Within r2SCAN-L, Mg2CoZn3 [R-3m] is found to have a DOS within ~0.4 eV of E_F of 0.474 states/eV per atom.
trigonal ZrNb2WS8 [No. 156] was studied in rVV10 (remark: doubtful: two programs disagree under rVV10), where its DOS within ~0.4 eV of E_F equals 0.467 states/eV per atom.